Calculated properties

Calculations on CdHg6SeTe6 (space group Imm2) with Stillinger-Weber (force field) yield a shear modulus (Hill average) of 15.80 GPa, a Young's modulus (Hill average) of 42.30 GPa, a Poisson's ratio (Hill average) of 0.338, a longitudinal speed of sound in a polycrystal of 2.879 km/s, a transverse speed of sound in a polycrystal of 1.423 km/s and an elastic Debye temperature of 148.5 K. Calculations on PbAt2 (space group No. 166) with HISS+SOC yield a calculated band gap of 0.83 eV. Calculations on La3IrO7 (space group Cmcm) with PBEsol yield an energy of formation of -2.68 eV per atom. Calculations on the (010) surface plane of YHOS (space group No. 11) (3.9 Å thick film) with HISS yield a calculated band gap of 4.67 eV. Calculations on IrPd5 (space group No. 187) with r2SCAN yield a lattice constant a of 2.744 Å and a lattice constant c of 13.65 Å. With r2SCAN, we obtain for ordered Ta0.75Nb0.25Pt3 (space group No. 42) a density of 19.80 g/cm³, a mean distance to the nearest neighbour of 2.776 Å, a lattice constant a of 9.170 Å, a lattice constant b of 11.14 Å, a lattice constant c of 9.781 Å and a mean distance from Ta to its 12 nearest neighbours of 2.801 Å. With r2SCAN+D3(BJ), we obtain for a neutral Cl vacancy (1-fold site) in OsCl4 (space group Cmmm) (30-atom cell) a net spin moment of the cell of 1 μB and a largest spin moment on one atom of 1.194 μB. With LDA, we obtain for PtCoMn4 (space group No. 11) (remark: doubtful: the run may have ended in a false, metastable or unconverged electronic or spin state) a net moment of 0.00 μB per atom. With HSE06, we obtain for TaWMoSi6 (space group No. 107) (remark: doubtful: it includes the strain energy of another functional's geometry) an energy of formation of -0.45 eV per atom. Calculations on Ti substituting for Ba in BaZrO3 (space group I4/mcm) (1 in 6) with r2SCAN yield a substitution energy of 3.47 eV. Calculations on In substituting for Li in LiLa2FeO6 (space group R-3) (1 in 4) with mBEEF (remark: not the ground state; doubtful: it includes the strain energy of another functional's geometry) yield a substitution energy of 0.91 eV. With GFN1-xTB (tight binding), we obtain for a neutral vacant Pt site (VPt) in NbPtS3Se (space group No. 6) (24-atom supercell) (remark: doubtful: it relaxed to a cell whose proportions differ from the given one's by over 8%) a density of states within about 0.4 eV of the Fermi level of 0.682 states/eV per atom.